{"formula": "the reaction Ru(CH3)Cp(CO)2* + O* → Ru(CH2)Cp(CO)2* + OH* on Ru(0001) precovered with 10.1 O per nm²", "case": "1.59 nm² cell", "xc": "harmonic transition-state theory on r2SCAN+rVV10//rev-vdW-DF2", "remark": "the same calculation in rev-vdW-DF2 missed its lab check on clean surfaces' barriers; the barrier may be too high, as the path starts above the reactants' lowest state; may be too fast, as any rise to the separated fragments isn't counted", "log10 of the forward rate constant in s⁻¹ at 200 °C, per site at unit coverages": -7.0, "log10 of the forward rate constant in s⁻¹ at 300 °C, per site at unit coverages": -3.1, "log10 of the forward rate constant in s⁻¹ at 400 °C, per site at unit coverages": -0.4}
{"formula": "ALD surface step Ir(CH2CHCH2)3* + O* → Ir(CH2CHCH2)2(CH2CCH2)* + OH* on Ir(111) with 7.4 nm⁻² of preadsorbed O", "case": "1.61 nm² cell", "xc": "harmonic transition-state theory on r2SCAN+rVV10//rev-vdW-DF2", "remark": "the same calculation in rev-vdW-DF2 missed its lab check on clean surfaces' barriers; the barrier may be too low, as DFT didn't follow the whole path; may be too fast, as any rise to the separated fragments isn't counted", "log10 of the forward rate constant in s⁻¹ at 200 °C, per site at unit coverages": 9.0, "log10 of the forward rate constant in s⁻¹ at 300 °C, per site at unit coverages": 9.6, "log10 of the forward rate constant in s⁻¹ at 400 °C, per site at unit coverages": 10.0}
{"formula": "ALD surface step H2O* + F* → HF* + OH* on Rh(111) with 11.9 nm⁻² of preadsorbed F", "case": "1.01 nm² cell", "xc": "harmonic transition-state theory on rev-vdW-DF2", "remark": "this method missed its lab check on clean surfaces' barriers; the barrier may be too low, as DFT didn't follow the whole path", "log10 of the forward rate constant in s⁻¹ at 200 °C, per site at unit coverages": 4.8, "log10 of the forward rate constant in s⁻¹ at 300 °C, per site at unit coverages": 6.2, "log10 of the forward rate constant in s⁻¹ at 400 °C, per site at unit coverages": 7.2}
{"formula": "the reaction MoHCp(CO)3* → MoH(cyclo[CCHCHCHCH])(CO)3* + H* on Mo(110) precovered with 11.4 H per nm²", "case": "1.75 nm² cell", "xc": "harmonic transition-state theory on rev-vdW-DF2", "remark": "this method missed its lab check on clean surfaces' barriers; it may split as it lands; the barrier may be far too high, as the path may not begin at the reactant's lowest pose; may be too fast, as any rise to the separated fragments isn't counted", "log10 of the rate constant of the forward reaction in s⁻¹ at 200 °C": -6.3, "log10 of the rate constant of the forward reaction in s⁻¹ at 300 °C": -2.9, "log10 of the rate constant of the forward reaction in s⁻¹ at 400 °C": -0.5}